Calculated properties

* sphalerite-type ZnS(110) with one H2S for each top-layer Zn, one third of them dissociated into SH and H, surface S atom (bonded to Zn, and to W of the adsorbate; accepting 2 H bonds from S; 0.2 Å below the adsorbate-free surface's top heavy atom) beside the adsorbed product of the step S-H* + WF6 → S-WF5* + HF, surface concentration Γ = 0.82 nm⁻²: r²SCAN ΔSCF on r²SCAN+rVV10 geometries (remark: its lab check passed, but had no case like this; the surface is metastable, as it has a lower form; the product may have lower forms) initial-state contribution to the S 2p3/2 core-level shift relative to the substrate peak -0.03 eV
* clean m-ZrO2(-111), S atom (bonded to 6 F) of intact adsorbed SF6, surface concentration Γ = 0.75 nm⁻²: r²SCAN ΔSCF on r²SCAN+rVV10 geometries (remark: not checked against measurements; functionals disagree widely) S 2p3/2 binding-energy shift excluding final-state relaxation, relative to S coordinated to 6 F in gaseous SF6 0.75 eV